DFT results

## WZrS₃Se (space group P3m1), +1.2% (0001) biaxial strain
PBE+D3(BJ) results
remark: doubtful
DOS near EF (about ±0.2 eV): 0.238 states/eV per atom